First-principles data

compound; symmetry; system; functional; remark; result
tetragonal Ge3Si3VW2; No. 107; (110) slab, 6.8 Å thick film; GAM; -; density of states within about 0.2 eV of the Fermi level 0.830 states/eV per atom
TiNbVIr; -; (110) film, about 13 Å thick, with Ru for the outermost Ir; GGA-PBEsol; -; density of states within about 0.2 eV of the Fermi level 0.892 states/eV per atom
monoclinic vanadium tetraphosphide; No. 12; (001) slab, 4.9 Å thick film; GGA-PBEsol; -; density of states within about 0.2 eV of the Fermi level 0.713 states/eV per atom
GdPtSi; I41md; (100) surface, 8.2 Å film; GGA-PBEsol; -; "density of states within about 0.2 eV of the Fermi level 0.792 states/eV per atom; spin polarisation near the Fermi level -3.98 %; largest spin moment on one atom 6.998 μB"
tetragonal Al2Ru3W; No. 123; (110) slab, 8.5 Å thick film; GGA-PBEsol; -; density of states within about 0.2 eV of the Fermi level 0.664 states/eV per atom
CuMoZr2; -; (110) film, ~7 Å thick, outermost Cu replaced by Ni; DFT-LDA; -; density of states within about 0.2 eV of the Fermi level 1.263 states/eV per atom
cubic Mo3Nb; No. 225; (110) slab, 8.9 Å thick film; r²SCAN+D3(BJ)-ATM; doubtful; density of states within about 0.2 eV of the Fermi level 0.712 states/eV per atom
WMo2Si6; Fmmm; -; HSE06 hybrid DFT; -; density of states within about 0.2 eV of the Fermi level 0.051 states/eV per atom
orthorhombic Co3W; No. 59; -; HSE06 hybrid DFT; -; "density of states within about 0.2 eV of the Fermi level 0.521 states/eV per atom; spin polarisation near the Fermi level 5.02 %; largest spin moment on one atom 1.634 μB"
orthorhombic F6Hg2TlW; No. 71; (001) slab, 9.7 Å thick film; GGA-PBEsol; -; density of states within about 0.2 eV of the Fermi level 1.556 states/eV per atom
fluorite-type PtSn2; -; (311) slab, 7.8 Å thick film; r²SCAN+rVV10; -; density of states within about 0.2 eV of the Fermi level 0.371 states/eV per atom
rhombohedral Al2PtSr; No. 166; (11-20) slab, 10.8 Å thick film; GGA-PBEsol; doubtful; density of states within about 0.2 eV of the Fermi level 0.757 states/eV per atom
orthorhombic Ba2GeSn; No. 38; -; PBEsol+D3(BJ); -; "density of states within about 0.2 eV of the Fermi level 0.390 states/eV per atom; mean Fermi velocity 3.111 10⁵ m/s"
trigonal AuIn2Ni; No. 164; (10-10) slab, 3.6 Å thick film; HSE06 hybrid DFT; -; density of states within about 0.2 eV of the Fermi level 0.454 states/eV per atom
tetragonal B2CoFe2; No. 127; -; HSE06 hybrid DFT; -; "density of states within about 0.2 eV of the Fermi level 0.187 states/eV per atom; spin polarisation near the Fermi level -22.14 %; largest spin moment on one atom 2.651 μB"
diyttrium carbide; -; (10-11) film, ~9 Å thick, outermost Y replaced by Lu; GGA-PBEsol; -; density of states within about 0.2 eV of the Fermi level 1.011 states/eV per atom